First-principles data

According to revTPSS, rhombohedral TiGaO3 (R3c) (remark: doubtful: it includes the strain energy of another functional's geometry) has an E_mix (ref. Ga2O3 and Ti2O3, both R-3c) of 117.6 meV atom⁻¹.